{"compound": "anatase titanium(IV) oxide", "space_group": "I4_1/amd", "system": "interstitial Cr", "method": "r2SCAN with HSE06 band edges", "remark": "a lower state may be missing; a further charge may be stable", "highest stable defect charge state [e]": 6, "lowest value of q among the stable charge states [e]": 1}
{"compound": "the reaction Ti(N(CH3)2)2(Cp)* → Ti(N(CH3)2)(Cp)* + N(CH3)2* on Al-terminated Al3Ti(110)", "method": "rev-vdW-DF2", "Ti-N bond length in the transition state (breaking bond) [Å]": 3.85, "abs(ν_imag) at the TS, rigid slab [cm⁻¹]": 85, "transition-state net Bader charge of the adsorbate [e]": -0.93, "zero-point vibrational energy correction to the forward reaction barrier [eV]": -0.06}
{"compound": "the aqueous cleavage of the Si-H bond of Si(GeH3)(OH)2-H (a cluster model of SiGe) by HF2⁻", "system": "3 further explicit waters, etchant at 1 mol/L, associative path", "method": "ωB97M-V/SMD//B3LYP-D4", "remark": "this method missed its lab check", "gas-phase electronic contribution to the activation free energy at 25 °C [kJ/mol]": -82.8, "solvation contribution to the Gibbs free energy of activation (implicit solvent, 25 °C) [kJ/mol]": 78.3, "ΔZPE‡ at 25 °C [kJ/mol]": 4.2, "thermal enthalpy correction to ΔG‡ (excluding ZPE) at 25 °C [kJ/mol]": -1.2, "entropic component of the activation free energy (−TΔS, 25 °C) [kJ/mol]": 55.8}
{"compound": "amorphous Si3N4 with surface densities of 4.3 NH2 and 4.3 NH per nm²", "system": "trihydrido(trimethylamine)aluminium adsorbed, 1.16 nm² slab cell, gas phase at 10 Pa", "method": "transition-state theory on r2SCAN+rVV10", "remark": "not checked against measurements; one patch of a glass that a learned potential made; the slab has a lower form", "log10 of the equilibrium site occupancy (fraction of sites) by the intact molecule at 250 °C, neglecting reactions": -3.7}
{"compound": "reaction Mo(CH2CHCH2)Cp(CO)2* → Mo(cyclo[CCHCHCHCH])(CH2CHCH2)(CO)2* + H* on Mo(110) precovered with 2.9 CH2CHCH2 per nm²", "system": "1.75 nm² surface supercell", "method": "harmonic transition-state theory on optB88-vdW//rev-vdW-DF2", "remark": "the same calculation in rev-vdW-DF2 missed its lab check on clean surfaces' barriers; the layer rearranges into a higher form than its reference, and a lower one may exist; an adsorbed state may be short-lived; the search may have missed a lower arrangement of the layer; may be too fast, as any rise to the separated fragments isn't counted", "decadic logarithm of the forward rate coefficient in s⁻¹ at 200 °C": 1.9, "decadic logarithm of the forward rate coefficient in s⁻¹ at 300 °C": 3.6, "decadic logarithm of the forward rate coefficient in s⁻¹ at 400 °C": 4.9}
{"compound": "orthorhombic hafnium monosilicide", "space_group": "Pnma", "system": "Si on the Hf site, lowest-energy configuration found", "method": "PBEsol + dilute-defect thermodynamics", "remark": "not checked against measurements", "apparent activation energy of defect formation at 300 °C in the perfectly stoichiometric compound [eV]": 3.01, "E_f^eff (300 °C, 0.2 at.% excess Hf) [eV]": 7.70, "E_f^eff (300 °C, 0.2 at.% excess Si) [eV]": 0.00}
{"compound": "Co(CH3N(CH2)CH2CH2N(CH3)CH3)Cl2 adsorbate on CoSi(100) with mixed Co/Si termination", "method": "RPBE//rev-vdW-DF2", "remark": "the same calculation in rev-vdW-DF2 missed its lab check", "formation energy referenced to solid Co and gas-phase CH4, NH3, HCl and H2 [eV]": 6.37}
{"compound": "gas-phase reaction CF3C(O)CCOH → CF3C(O)CCO + H", "method": "a collision-limit estimate on PBE0-D3(BJ) with Lindemann falloff", "remark": "not checked against measurements", "decadic logarithm of the maximum rate coefficient in s⁻¹ at 300 °C in 100 Pa of N2": -7.8}
{"compound": "hexagonal gallium mononitride", "system": "Be incorporated on the Ga sublattice, q = -1, defect density 1×10²⁰ cm⁻³, without phonon-carrier scattering, orientational average", "method": "r2SCAN + T-matrix and Boltzmann transport", "remark": "this method missed its lab check on dopants that give free carriers", "LTC at 300 K with the defect modelled solely by its mass difference ΔM [W m⁻¹ K⁻¹]": 164}
{"compound": "bare GaAs (001) slab with a c(4×4)β surface reconstruction", "system": "reaction Ga(C2H5)3(g) → Ga(C2H5)2* + C2H5* (dissociative adsorption) at the two atoms of one dimer (bare As and bare As), dimer located midway along its block, lateral cell area 1.28 nm²", "method": "rev-vdW-DF2//r2SCAN+rVV10", "remark": "not checked against measurements", "E_ads before reaction (negative = bound) [eV]": -0.72, "overall reaction energy, from the separated reactants to the product [eV]": -1.24}
{"compound": "tetragonal copper dialuminide", "space_group": "I4/mcm", "system": "substrate-free layer, 0.99 nm thick, parallel to the (110) plane, atomic layers: 9, termination: Al on both faces, as-cut spacing to next Al layer: 1.35 Å, adsorbate: ordered F on top face, coverage: 4.9 atoms/nm², temperature: 300 K, transport direction: [001]", "method": "PBEsol on rescaled r2SCAN geometries", "remark": "not checked against measurements", "Sharvin conductance per unit width [G₀/nm]": 7.41, "ballistic conductance per unit cross-sectional area [×10¹⁵ S/m²]": 0.579, "ballistic conductance per unit area relative to bulk": 0.506, "conductivity normalised by its bulk value at the same constant τ": 0.294, "ballistic conductance relative to the clean film along the same crystal direction": 0.625}
{"compound": "the gas-phase ion-pair formation e⁻ + Ta(O)H(OiPr)2 → TaH(OiPr)2⁺ + O⁻ + e⁻", "method": "r2SCAN-D4//ωB97X-D3(BJ)", "remark": "not checked against measurements", "thermodynamic energy threshold E_thr at 0 K [eV]": 12.88}